First-principles data

HgMoTa2 [Fm-3m] was studied in PET-OMat-S (machine-learned potential) (remark: without LO-TO splitting), where its highest zone-center phonon equals 177 cm⁻¹.

Within DFT-PBE, Ta3W4 [R3] (+4.5% shear strain between [1-100] and [11-20]) is found to have a mean distance to the nearest neighbour of 2.721 Å, a shortest distance from Ta to its first shell of neighbours of 2.709 Å and a longest distance from Ta to its first shell of neighbours of 3.313 Å.

BaSrTi2O6 [R3m] (+2% biaxial strain in the (0001) plane, other dimensions held) was studied in PBEsol+U, where its hole mass (harmonic mean over directions) equals 1.271 m_e.

A nanosheet of GaInS2 (+3% uniaxial strain in its plane, at right angles to a shortest lattice vector) was studied in DFT-PBEsol, where its mean distance to the nearest neighbour equals 2.433 Å, its height between the outermost atoms equals 4.868 Å, its shortest distance from S to its first shell of neighbours equals 2.375 Å, its longest distance from S to its first shell of neighbours equals 2.502 Å and its transverse strain in the plane equals -0.758 %.

Within HSE06@PBE, Pb2AlNbO6 [P4/mmm] (+2% uniaxial strain along [110]) is found to have a computed band gap of 2.4 eV.

Pb2TiCrO6 [P4/mmm] was studied in DFT (LDA), where its magnetic moment equals 0.2 μB per atom.

Within PBE+U, TlNiKF6 [Imma] is found to have a formation energy of -2.4 eV per atom.

Within MACE-MPA-0 (machine-learned potential), CrZr2HfN4 [P4mm] (remark: not the ground state; without LO-TO splitting) is found to have a highest zone-center phonon of 594 cm⁻¹.